Simulation summary

Calculations on Ga2Al(AsO4)3 [C2] (gap: G0W0) with the Bethe-Salpeter equation (on r2SCAN's bands) yield an Eb^BSE (lowest singlet exciton) of 1.442 eV, a total oscillator strength of the lowest bright exciton of 2.01 per nm³, an oscillator strength of the first bright exciton along its strongest polarization direction of 6.0 per nm³ and a singlet–triplet exchange splitting of the lowest exciton of 406.1 meV. Calculations on S3O8 [Cm] (gap: G0W0) with the Bethe-Salpeter equation (on r2SCAN's bands) yield an Eb^BSE (lowest singlet exciton) of 3.363 eV, a splitting between the lowest singlet and the lowest bright exciton of 0.000 meV, a splitting between the lowest singlet and the first non-dark singlet of 0.000 meV, a total oscillator strength of the lowest bright exciton of 0.38 per nm³, an oscillator strength of the first bright exciton along its strongest polarization direction of 1.1 per nm³ and a singlet–triplet exchange splitting of the lowest exciton of 1052.7 meV. With the Bethe-Salpeter equation (on r2SCAN's bands), we obtain for Cs2Al[B(OH)4](OH)4 [P-4] (gap: G0W0) an Eb^BSE (lowest singlet exciton) of 1.072 eV, a splitting between the lowest singlet and the lowest bright exciton of 0.000 meV, a splitting between the lowest singlet and the first non-dark singlet of 0.000 meV, a total oscillator strength of the lowest bright exciton of 0.27 per nm³, an oscillator strength of the first bright exciton along its strongest polarization direction of 0.4 per nm³ and a singlet–triplet exchange splitting of the lowest exciton of 132.7 meV. With the Bethe-Salpeter equation (on r2SCAN's bands), we obtain for LiBa(CO3)F [P-6c2] an Eb^BSE (lowest singlet exciton) of 2.286 eV, an energy spacing from the lowest singlet (S1) to the first bright excitonic state of 2124 meV, a total oscillator strength of the lowest bright exciton of 0.49 per nm³, an oscillator strength of the first bright exciton along its strongest polarization direction of 0.7 per nm³ and a singlet–triplet exchange splitting of the lowest exciton of 292.3 meV. Calculations on Ba3GeSi2O9 [C2/c] (gap: G0W0) with the Bethe-Salpeter equation (on r2SCAN's bands) yield an Eb^BSE (lowest singlet exciton) of 0.792 eV, a splitting between the lowest singlet and the lowest bright exciton of 314 meV, a splitting between the lowest singlet and the first non-dark singlet of 0.000 meV, a total oscillator strength of the lowest bright exciton of 0.92 per nm³, an oscillator strength of the first bright exciton along its strongest polarization direction of 2.8 per nm³ and a singlet–triplet exchange splitting of the lowest exciton of 390.1 meV. With the Bethe-Salpeter equation (on r2SCAN's bands), we obtain for sodium tetrathiovanadate (Na3VS4) [P-43n] (gap: G0W0) an Eb^BSE (lowest singlet exciton) of 0.855 eV and a singlet–triplet exchange splitting of the lowest exciton of 199.4 meV. With the Bethe-Salpeter equation (on r2SCAN's bands), we obtain for K5V3F20 [P-1] an Eb^BSE (lowest singlet exciton) of 2.822 eV, a splitting between the lowest singlet and the first non-dark singlet of 912 meV and a singlet–triplet exchange splitting of the lowest exciton of 161.5 meV. Calculations on KInZrBr6 [R3] (gap: HSE06) with the Bethe-Salpeter equation (on r2SCAN's bands) yield an Eb^BSE (lowest singlet exciton) of 0.872 eV, a splitting between the lowest singlet and the lowest bright exciton of 22 meV, a total oscillator strength of the lowest bright exciton of 0.63 per nm³, an oscillator strength of the first bright exciton along its strongest polarization direction of 1.0 per nm³ and a singlet–triplet exchange splitting of the lowest exciton of 115.9 meV. With the Bethe-Salpeter equation (on r2SCAN's bands), we obtain for lithium metagermanate (Li2GeO3) [Cmc2_1] an Eb^BSE (lowest singlet exciton) of 0.958 eV, a splitting between the lowest singlet and the lowest bright exciton of 0.000 meV, a splitting between the lowest singlet and the first non-dark singlet of 0.000 meV, a total oscillator strength of the lowest bright exciton of 0.37 per nm³, an oscillator strength of the first bright exciton along its strongest polarization direction of 1.1 per nm³ and a singlet–triplet exchange splitting of the lowest exciton of 293.7 meV. Calculations on NaLi3S2 [Pmn2_1] with the Bethe-Salpeter equation (on r2SCAN's bands) yield an Eb^BSE (lowest singlet exciton) of 0.362 eV, a splitting between the lowest singlet and the lowest bright exciton of 0.000 meV and a splitting between the lowest singlet and the first non-dark singlet of 0.000 meV. With the Bethe-Salpeter equation (on r2SCAN's bands), we obtain for tin dichloride (SnCl2) [P-3m1] an Eb^BSE (lowest singlet exciton) of 0.336 eV, a splitting between the lowest singlet and the lowest bright exciton of 0.000 meV, a total oscillator strength of the lowest bright exciton of 0.15 per nm³ and a singlet–triplet exchange splitting of the lowest exciton of 568.2 meV. Calculations on vacancy-ordered double perovskite rubidium hexabromotitanate(IV) with the Bethe-Salpeter equation (on r2SCAN's bands) yield an Eb^BSE (lowest singlet exciton) of 1.224 eV, a splitting between the lowest singlet and the lowest bright exciton of 404 meV, a total oscillator strength of the lowest bright exciton of 1.05 per nm³ and a singlet–triplet exchange splitting of the lowest exciton of 137.7 meV. With the Bethe-Salpeter equation (on r2SCAN's bands), we obtain for mercury amide chloride (Hg(NH2)Cl) [Pmma] an Eb^BSE (lowest singlet exciton) of 0.490 eV and a splitting between the lowest singlet and the first non-dark singlet of 295 meV. Calculations on SrMgH4 [Cmc21] with the Bethe-Salpeter equation (on r2SCAN's bands) yield an Eb^BSE (lowest singlet exciton) of 0.641 eV, a splitting between the lowest singlet and the lowest bright exciton of 0.000 meV, a splitting between the lowest singlet and the first non-dark singlet of 0.000 meV, a total oscillator strength of the lowest bright exciton of 0.16 per nm³, an oscillator strength of the first bright exciton along its strongest polarization direction of 0.5 per nm³ and a singlet–triplet exchange splitting of the lowest exciton of 147.6 meV. With the Bethe-Salpeter equation (on r2SCAN's bands), we obtain for NaLi2SF [P4/mmm] an Eb^BSE (lowest singlet exciton) of 0.769 eV, a splitting between the lowest singlet and the lowest bright exciton of 0.000 meV, a total oscillator strength of the lowest bright exciton of 8.62 per nm³, an oscillator strength of the first bright exciton along its strongest polarization direction of 25.8 per nm³ and a singlet–triplet exchange splitting of the lowest exciton of 351.0 meV. With the Bethe-Salpeter equation (on r2SCAN's bands), we obtain for beta-anhydrous magnesium chloride an Eb^BSE (lowest singlet exciton) of 0.669 eV, a splitting between the lowest singlet and the lowest bright exciton of 0.000 meV, a total oscillator strength of the lowest bright exciton of 2.43 per nm³ and a singlet–triplet exchange splitting of the lowest exciton of 227.9 meV.